Simulation summary

| crystal | system | method | remark | result |
|---|---|---|---|---|
| aqueous cleavage of the Si-F bond of Si(OH)3-F by water (helped by F⁻) | with 3 extra explicit water molecules and 1 M etchant, via an associative route | DLPNO-CCSD(T)/CBS//B3LYP-D4 plus ωB97M-V/SMD solvation | this method missed its lab check | Gibbs energy of activation at 25 °C taken as the largest increase from the reactants or any preceding minimum 66.7 kJ mol⁻¹; log10 of the Eyring rate constant per bond (s⁻¹) at 25 °C and 1 M etchant 1.1 |
| breaking of the Ge-S bond in a cluster model of GeS2, GeH2(OH)-SGeH3, on reaction with HF in the aqueous phase | with 3 extra explicit water molecules and 1 M etchant, via an associative route | LC-ωPBE-D3(BJ)/SMD//B3LYP-D4 | this method missed its lab check | Gibbs energy of activation at 25 °C taken as the largest increase from the reactants or any preceding minimum 71.4 kJ mol⁻¹; log10 of the Eyring rate constant per bond (s⁻¹) at 25 °C and 1 M etchant 0.3 |
| the aqueous cleavage of the Si-C bond of Si(OH)3-CH2SiH3 (a cluster model of SiC or SiCO) by OH⁻ | 2 further explicit waters, etchant at 1 mol/L, associative path | ωB97M-V/C-PCM//B3LYP-D4 | this method missed its lab check | Gibbs energy of activation at 25 °C taken as the largest increase from the reactants or any preceding minimum 86.4 kJ mol⁻¹; log10 of the Eyring rate constant per bond (s⁻¹) at 25 °C and 1 M etchant -2.3 |
| the aqueous cleavage of the Si-C bond of Si(OSiH3)3-CH3 (a cluster model of a low-k organosilicate) by OH⁻ with N(CH3)4⁺ | 3 further explicit waters, etchant at 1 mol/L, its parts already together, associative path | ωB97M-V/SMD//B3LYP-D4 | this method missed its lab check | Gibbs energy of activation at 25 °C taken as the largest increase from the reactants or any preceding minimum 126.7 kJ mol⁻¹; log10 of the per-bond transition state theory rate in s⁻¹ at 25 °C with 1 M preformed etchant complex -9.4 |
| aqueous Ga(OH)2(H2O)-PH2 + OH⁻ reaction (Ga–P cleavage, GaP cluster model) | 4 additional explicit water molecules, 1 M etchant, hydrolysis | PBE0-D3(BJ)/SMD//B3LYP-D4 | this method missed its lab check; the vibrations don't confirm a saddle; the metal has fewer neighbors than in many solids, so may react far more easily than its film; the metal may hold too few waters; ωB97M-V's barriers on metals are below measured ones | Gibbs energy of activation at 25 °C taken as the largest increase from the reactants or any preceding minimum 91.7 kJ mol⁻¹; log10 of the Eyring rate constant per bond (s⁻¹) at 25 °C and 1 M etchant -3.3 |
| the aqueous cleavage of the Si-H bond of Si(SiH3)3-H (a cluster model of silicon) by acid hydrolysis with H3O⁺ | 3 further explicit waters, etchant at 1 mol/L, direct path with no adduct | ωB97M-V/SMD//B3LYP-D4 | this method missed its lab check; probably too high, as the hydronium must stay beside the bond | Gibbs energy of activation at 25 °C taken as the largest increase from the reactants or any preceding minimum 137.2 kJ mol⁻¹; log10 of the Eyring rate constant per bond (s⁻¹) at 25 °C and 1 M etchant -11.2; log_10 of the per-bond second-order Eyring rate constant (M⁻¹ s⁻¹) at 25 °C in the dilute limit -11.2 |
| reaction in which HO2⁻ in water oxidizes the silicon–silicon bond of the Si model cluster Si(SiH3)F2-SiH3 | microsolvated by 3 additional H2O, c(etchant) = 1 mol/L, oxidation in multiple steps | r²SCAN-D4/SMD//B3LYP-D4 | this method missed its lab check | Gibbs energy of activation at 25 °C taken as the largest increase from the reactants or any preceding minimum 20.9 kJ mol⁻¹; log10 of the Eyring rate constant per bond (s⁻¹) at 25 °C and 1 M etchant 9.1 |
| breaking of the Sn-O bond in a cluster model of SnO2, Sn(OH)3-OSn(OH)3, on reaction with H3PO4 in the aqueous phase | pathway with the entering group first bound to the metal, at 1 M etchant with 3 more explicit waters | r²SCAN-D4/SMD//B3LYP-D4 | this method missed its lab check; rough, as its top isn't a saddle; the metal has fewer neighbors than in many solids, so may react far more easily than its film; the metal may hold too few waters; ωB97M-V's barriers on metals are below measured ones; forms with a further bridge, which can be much lower, were left out | Gibbs energy of activation at 25 °C taken as the largest increase from the reactants or any preceding minimum 41.6 kJ mol⁻¹; log10 of the Eyring rate constant per bond (s⁻¹) at 25 °C and 1 M etchant 5.5 |
| aqueous cleavage of the Si-O bond of Si(OH)3-OCH3 (a cluster model of deposited SiO2) by HF2⁻ | plus 3 explicit H2O, etchant conc. 1 M, proceeding associatively on a path other than the lowest found | LC-ωPBE-D3(BJ)/SMD//B3LYP-D4 | this method missed its lab check | Gibbs energy of activation at 25 °C taken as the largest increase from the reactants or any preceding minimum 65.5 kJ mol⁻¹ |
| H3PO4 attack on a SiF3-OGe(OH)3 cluster representing oxidized SiGe with Si–O bond rupture in aqueous medium | plus 3 explicit H2O, etchant conc. 1 M, proceeding associatively on a path other than the lowest found | ωB97M-V/C-PCM//B3LYP-D4 | this method missed its lab check | Gibbs energy of activation at 25 °C taken as the largest increase from the reactants or any preceding minimum 58.0 kJ mol⁻¹ |
| the aqueous cleavage of the Si-O bond of Si(OH)2F-OSiH3 (a cluster model of SiO2) by H3PO4 | 3 further explicit waters, etchant at 1 mol/L, an alternative to the lowest path found, associative path | LC-ωPBE-D3(BJ)/SMD//B3LYP-D4 | this method missed its lab check | Gibbs energy of activation at 25 °C taken as the largest increase from the reactants or any preceding minimum 69.7 kJ mol⁻¹ |
| aqueous Si-F bond hydrolysis in the halogen-etched Si model cluster Si(SiH3)3-F | associative reaction in pure water with 6 more waters included explicitly | LC-ωPBE-D3(BJ)/SMD//B3LYP-D4 | this method missed its lab check | Gibbs energy of activation at 25 °C taken as the largest increase from the reactants or any preceding minimum 60.5 kJ mol⁻¹; log10 of the Eyring rate constant per bond (s⁻¹) in pure water at 25 °C 2.2 |